DFT results

According to DFT-r2SCAN, monoclinic GeSiO4 (P2/c) has an elastic shear modulus of 186 GPa and a Young's modulus of 460 GPa.
According to r2SCAN+D4, tetragonal AlHfTe (P4/nmm) has an elastic shear modulus of 50 GPa and a Young's modulus of 128 GPa.
According to r2SCAN+rVV10, monoclinic PoTe (P2) has an elastic shear modulus of 17 GPa and a Young's modulus of 42 GPa.
At the DFT-r2SCAN level, monoclinic SrLaGaSnO6 (Pc) shows an elastic shear modulus of 81 GPa and a Young's modulus of 210 GPa.
According to DFT-r2SCAN, triclinic In2B3Se3 (P-1) has an elastic shear modulus of 5 GPa and a Young's modulus of 13 GPa.
According to DFT-r2SCAN, LiMgTi2TaC2O3 (P63mc) has an elastic shear modulus of 91 GPa and a Young's modulus of 234 GPa.
At the r2SCAN+rVV10 level, orthorhombic SrCuScTe3 (Cmcm) shows an elastic shear modulus of 22 GPa and a Young's modulus of 58 GPa.
According to DFT-r2SCAN, Sc2GeSe (R-3m) has an elastic shear modulus of 51 GPa and a Young's modulus of 125 GPa.
At the r2SCAN+U level, triclinic SrHfV2O8 (P-1) shows an elastic shear modulus of 49 GPa and a Young's modulus of 128 GPa.
At the DFT-r2SCAN level, TiRuGe (P-62m) shows an elastic shear modulus of 83 GPa and a Young's modulus of 219 GPa.
According to DFT-r2SCAN, triclinic CoAl5(BO3)6 (P-1) has an elastic shear modulus of 154 GPa and a Young's modulus of 377 GPa.
According to r2SCAN+rVV10, cubic Cu3TaTe4 (P-43m) has an elastic shear modulus of 25 GPa and a Young's modulus of 62 GPa.